Calculated properties

| formula | symmetry | case | observed | theory | remark | result |
|---|---|---|---|---|---|---|
| gas-phase TS for protolytic formation of Rh(CH₂CHCH₂)₂(HCOO) from Rh(CH₂CHCH₂)₃ and HCOOH with release of CH₃CHCH₂ | - | singlet path | - | ωB97X-D3(BJ) | - | imaginary-mode wavenumber (magnitude) 1292 cm-1; total Hirshfeld charge of the reactant 1 fragment 0.12 e |
| the gas-phase dissociative electron attachment e⁻ + SnMe2F → SnMeF⁻ + CH3 | - | - | - | PBE0-D3(BJ)//ωB97X-D3(BJ) | not checked against measurements | 0 K thermochemical threshold energy 0.40 eV |
| (2 2 1) Cu surface | #225 | unreconstructed, vicinal to (111) | Cu (Fm-3m): mean surface energy = 1.72 J/m² (at melting point) | LDA on rescaled PBEsol geometries | not checked against measurements | surface formation energy 1.99 J m-2 |
| β-Si₃N₄(0001) with surface densities of 6.0 nm⁻² for NH₂ and 6.0 nm⁻² for NH | - | band of the antisymmetric Si-N stretch of NH bonded to two Si (mixed with the rock of NH2 bonded to Si; one mode per cell) at the reacting site after the step N-H* + Hf(NEtMe)4 → N-Hf(NEtMe)3* + HNEtMe, 1.5 nm² cell | - | rev-vdW-DF2 | not checked against measurements; the product may have lower forms | infrared intensity per cell for polarization perpendicular to the surface 7.7 km/mol |
| gas-phase dissociative electron attachment e⁻ + AlMeCl → AlMe + Cl⁻ | - | - | - | CCSD(T)//ωB97X-D3(BJ) | not checked against measurements | 0 K thermochemical threshold energy 0.02 eV |
| polar orthorhombic (Pca21) ZrO2 with Sn on 25% of the cation sites | - | stress-free, one quasi-random Zr24Sn8O64 cell, single domain, axis 1 the long one and 3 along the polarization as counted from fluorite | - | DFT-LDA | not checked against measurements | elastic constant C44 83 GPa; elastic constant C55 69 GPa; elastic constant C66 117 GPa |
| Ta substituting for Mo in free-standing monolayer 2H-MoSe₂ | - | - | - | dielectric-dependent range-separated hybrid r2SCAN | depends on the cell's size; a charge is only barely stable; such values missed their lab check | charge-state transition level (+/0) referenced to the VBM 0.07 eV; charge-state transition level (+/0) under the CBM 2.37 eV; CTL (+1/0) w.r.t. vacuum -5.92 eV |
| wurtzite AlN co-doped with Ca (8.33% of cation sites) and Zr (8.33% of cation sites) | - | (0001) film at 0% biaxial strain, one quasi-random Al40Ca4Zr4N48 cell, single domain | - | DFT-LDA | not checked against measurements | piezoelectric stress constant e33 1.93 C/m2; piezoelectric stress constant e31 -0.72 C/m2; piezoelectric stress constant e15 -0.40 C/m2; e31,eff of a substrate-clamped thin film -1.59 C/m2 |
| isolated GaN(10-10) slab of 6 cation planes built from the P6_3mc wurtzite phase | - | 2×1 cell, with 2 HF taken up on each face per 33 Å² cell | - | r2SCAN+rVV10 | not checked against measurements | mean effective coordination number CN_eff for cation plane 1 from the top surface and its counterpart from the bottom surface 4.0; mean effective coordination number CN_eff for cation plane 2 from the top surface and its counterpart from the bottom surface 4.0; mean effective coordination number CN_eff for cation plane 3 from the top surface and its counterpart from the bottom surface 4.0 |
| clean Si(001)-2×1, strained by −3.0% in its plane, with its top layer of Bi | - | reaction 2 Bi (top layer) → Bi2(g) + a dimer vacancy (desorption of a group V dimer) at the two atoms of one dimer (bare Bi and bare Bi), 2.22 nm² cell | - | r2SCAN+rVV10 | not checked against measurements; for the first to leave a perfect terrace | reaction energy to the separated products 2.36 eV |
| a-HfO₂ on a-In₂O₃ | - | model's 7 O atoms bonded to three In and one Hf in the amorphous In2O3 in a stack | - | PBEsol on HSE06 geometries | atoms' shifts narrowly missed their lab check; one small model of the interface | mean initial-state O 1s BE shift vs. the mean line inside the a-In₂O₃ -0.10 eV; minimum initial-state O 1s core-level shift relative to the mean line inside the amorphous In₂O₃ -0.50 eV; maximum initial-state O 1s core-level shift relative to the mean line inside the amorphous In₂O₃ 0.46 eV |
| reaction Zr(CH3)(Cp)* → Zr(CH3)* + (Cp)* on Si-terminated ZrSi2(021) (axes c < a < b) | - | - | - | optB88-vdW//rev-vdW-DF2 | the same calculation in rev-vdW-DF2 missed its lab check | reaction barrier measured from the adsorbed reactant 2.05 eV |
| (0001)-oriented wurtzite AlN between short-circuited titanium-terminated TiN(111) electrodes | - | 12 cation planes thick, rock-salt TiN strained to fit the film, abrupt single-domain model | - | PBEsol on r2SCAN+rVV10 geometries | not checked against measurements; sensitive to spin | through-thickness electric field in the film (positive along P, negative against it) 1.0 MV/cm |
| sinoite (Si₂N₂O) | - | substitutional Cu impurity at the Si site (Cu_Si), charge -1, spin 1, about C1 symmetry, nucleus: Cu with 1 O at 1.82 Å and 3 N at 1.87 to 1.91 Å, part of the defect and with the most spin | - | hybrid DFT (HSE06) | transition-metal guests' couplings missed their lab check; much of the isotropic part may be the PAW potential's error; the orbital term is left out, and may be large | smallest-magnitude principal value of the ⁶³Cu hyperfine tensor -149 MHz; intermediate-magnitude principal value of the ⁶³Cu hyperfine tensor -199 MHz; ⁶³Cu principal hyperfine coupling constant (largest in magnitude) -286 MHz; ⁶³Cu Fermi contact term due to core polarisation -141 MHz |
| vacant O site near the boundary between non-crystalline Al₂O₃ and non-crystalline SiO₂ | - | 2.6 Å into the amorphous Al2O3 from interface 1, at a site bonded to 3 Al | - | hybrid DFT (HSE06) | one site in one model; this method missed its lab check | isotropic hyperfine coupling constant A_iso of the 27Al nucleus with the most spin density, charge state +1 1339.1 MHz |
| (-111)-oriented monoclinic ZrO₂ after surface hydroxylation (4.5 × 10¹⁴ OH/cm² in bridging sites) | - | Zr atom (in C6H18N3Zr; bonded to 3 N, and to 2 O of the surface) of the adsorbed product of the step O-H* + Zr(NMe2)4 → O-Zr(NMe2)3* + HNMe2, coverage 0.75 per nm² | - | PBEsol ΔSCF on r2SCAN+rVV10 geometries | its lab check passed, but had no case like this; the product may have lower forms; less sure for a transition metal in a compound | Zr 3d5/2 BE shift from the substrate signal -0.80 eV |
| an O vacancy with added H near the interface of amorphous Al2O3 on bixbyite In2O3(001) | - | 7.3 Å into the bixbyite In2O3 from interface 1 | - | DFT (r2SCAN) | one site in one model; the passivant doesn't stay bonded at the defect; its depth differs with its charge; the same calculation in HSE06 missed its lab check | ε(+3/+1) relative to the valence band maximum of bixbyite In₂O₃ 1.55 eV |
| SiHCl3 adsorbed on Si-terminated CoSi2(111) | - | - | - | detailed balance with unit sticking on optB88-vdW//rev-vdW-DF2 | the same calculation in rev-vdW-DF2 missed its lab check on binding energies | log10(k_des/s⁻¹) at 200 °C 11.2; log10(k_des/s⁻¹) at 300 °C 11.9; log10(k_des/s⁻¹) at 400 °C 12.4 |
| Al | Fm-3m | cleavage through a sheet of interstitial H in the (111) plane, 1.61 H per nm² or 1 per 9 primitive cells of the plane, neutral cell, cut between atomic planes 2.30 Å apart, with H on the relaxed surface after cleaving | - | DFT (r2SCAN) | - | work function φ (of the face with H) 4.04 eV |
| amorphous HfO₂ surface bearing 6.7 OH groups per nm² | - | reaction OH* + pyrrole → NC4H4* + H2O, 1.19 nm² cell | - | rev-vdW-DF2//r2SCAN+rVV10 | not checked against measurements; one patch of a glass that a learned potential made | reaction energy to the adsorbed products, relative to the separated reactants -0.22 eV; reaction energy to the fully separated products, referenced to the separated reactants 0.73 eV; energy of the separated products relative to the separated reactants, with surface annealing 0.26 eV; by-product desorption energy 0.95 eV |
| cubic BAs | - | vacancy on the B sublattice (V_B), net spin 1 μB at charge -2 and 0 μB at charge -3 | - | DD-r2SCAN | such values missed their lab check | vertical emission energy for radiative electron capture at charge state -2 0.21 eV; vertical optical ionization energy, electron to the conduction band, initial charge state -3 0.45 eV; Eem^vert (h⁺ capture, initial q = -3) 1.43 eV; vertical photoionisation energy for hole release from charge state -2 1.67 eV |
| gaseous PtO | - | name: platinum monoxide | - | B2GP-PLYP-D3(BJ)//ωB97X-D3(BJ) | this method's mean absolute error is over its lab check's limit | IP_ad 10.12 eV |
| single gas-phase pair of neutral K and Ag atoms | - | lowest electronic state found, positive if the Ag end is positive | - | scalar-relativistic r2SCAN | - | dipole moment at a separation of 2 Å -6.30 D; dipole moment at a separation of 2.2 Å -6.61 D; dipole moment at a separation of 2.4 Å -6.97 D |
| an isolated pair of neutral As and Rb atoms | - | lowest electronic state found, spin-unrestricted | - | scalar-relativistic r2SCAN | - | ⟨S**2⟩ at r = 2.2 Å 0.00; ⟨S**2⟩ at r = 2.4 Å 2.01; ⟨S**2⟩ at r = 2.6 Å 2.01; ⟨S**2⟩ at r = 2.8 Å 2.01 |